Simulation summary

| formula | case | theory | remark | segregation energy at the most stable site, relative to a substitutional site in bulk Mo (negative = favorable segregation) [eV] |
|---|---|---|---|---|
| bcc Mo Σ11 (332)[1$\bar{1}$0] symmetric tilt grain boundary containing Zr | one solute atom per 0.93 nm² | DFT-r2SCAN | this method missed its lab check | -0.81 |